Compound & Case & Functional & Remark & Result \\
\hline
amorphous SiO₂ surface bearing 4.1 OH groups per nm² & reaction O-H* + Ru(EtCp)2 → O-Ru(EtCp)* + EtCpH (Ru(EtCp)2 = bis(ethylcyclopentadienyl)ruthenium) at a full inhibitor layer of tris(dimethylamino)(methyl)silane (bound by SiMe(NMe2)3 + H* → SiC5H15N2* + C2H7N; 1.4 per nm²), lateral cell area 1.45 nm², under 10 Pa of gas & transition-state theory on r2SCAN+rVV10 & not checked against measurements; one patch of a glass that a learned potential made; the slab has a lower form; with estimated vibrations & log10(k_des/s⁻¹) of the gaseous product at 250 °C 2.6; log10 of the forward rate per site in s⁻¹ at 250 °C, ignoring the reverse reaction -19.0 \\
reduced-density amorphous InGaZnO₄ (ρ = 4.75 g cm⁻³) & O atom (bonded to 1 In, 1 Ga and 1 Zn; 2.70 Å from the defect) at an O vacancy holding one H (charge +1; as H on metal; the missing O was bonded to 1 In and 2 Ga; nearest metals In at 2.0 Å, Ga at 2.7 Å, Ga at 2.9 Å, Zn at 3.2 Å and Zn at 3.3 Å) & HSE06 on r2SCAN geometries & such values missed their lab check; a learned potential made the glass; includes a lasting rearrangement of the glass & ¹⁷O NMR quadrupolar coupling parameter C_Q 5.71 MHz \\